Computed values

compound; space group; case; functional; remark; result
NiSi(010) (clean surface, Pnma indexing, b = shortest axis); -; "Cl atom (bonded to Si, and to Ni of the surface; one of 2 alike) of intact adsorbed SiHCl3, coverage 0.89 per nm²"; r²SCAN on r²SCAN+rVV10 geometries; "the thin slab distorts; the surface is metastable, as it has a lower form; at best metastable, as a reacted form is lower"; "Bader charge on Cl in the ground state -0.66 e; Bader charge of Cl with the core hole (hole charge included) -0.06 e; increase in the adsorbate's Bader electron population with the core hole (an overestimate of the charge transfer) 0.59; max–min spread in initial-state Cl 2p3/2 chemical shifts among like atoms 0.08 eV"
Mo(110), with half a layer of O in threefold hollows (2×1); -; Cl atom (bonded to 3 Mo of the surface) of reacted Si(nPr)Cl3 (split into C3H7Cl2Si (on O) and Cl (on Mo)), coverage 0.89 per nm²; r²SCAN on r²SCAN+rVV10 geometries; other products may be lower; "Bader charge on Cl in the ground state -0.57 e; Bader charge of Cl with the core hole (hole charge included) -0.05 e; increase in the adsorbate's Bader electron population with the core hole (an overestimate of the charge transfer) 0.50"
CH3-terminated α-cristobalite SiO2(101) (4.9 Si-CH3/nm²); -; Cl atom (bonded to Si of the surface) of reacted Cl2 (split into CH3Cl (with CH3 from the slab, with no bond to the surface) and Cl (on Si)), coverage 0.61 per nm²; r²SCAN on r²SCAN+rVV10 geometries; other products may be lower; "Bader charge on Cl in the ground state -0.77 e; Bader charge of Cl with the core hole (hole charge included) 0.03 e; increase in the adsorbate's Bader electron population with the core hole (an overestimate of the charge transfer) 0.15"
monoclinic ZrO2; P21/c; Cl on O's site next to a vacancy of O, charge +3, on the O site with 3 Zr at 2.05 to 2.16 Å, atom: Cl with 4 Zr at 2.51 to 2.86 Å and 6 O at 2.64 to 3.11 Å, part of the defect; r²SCAN; -; ground-state Bader charge of Cl -0.71 e